Calculated properties

Pd6Ag3As (C2/m), no spin by r2SCAN meta-GGA => formation energy -0.2 eV per atom
LuZn3GaO6 (R3m) by r2SCAN meta-GGA => formation energy -2.2 eV per atom
Ca2BiO2(AsO4) (Cmc21) by HSE06 hybrid DFT => formation energy -2.2 eV per atom
Pd<sub>6</sub>PrTh (Fm-3m, No. 225) by r2SCAN meta-GGA => formation energy -0.9 eV per atom
AsCrNaO<sub>5</sub> (C2/c, No. 15) by r2SCANh => formation energy -1.8 eV per atom
AsCu<sub>2</sub>LiS<sub>4</sub> (I-42m, No. 121) by HSE06 hybrid DFT => formation energy -0.5 eV per atom
Li<sub>2</sub>Mn<sub>2</sub>O<sub>7</sub>Si<sub>2</sub> (Ama2, No. 40) by r2SCAN+U+rVV10 => formation energy -2.6 eV per atom
Cu<sub>5</sub>GeP (P4/mmm, No. 123) by r2SCAN meta-GGA => formation energy 0.0 eV per atom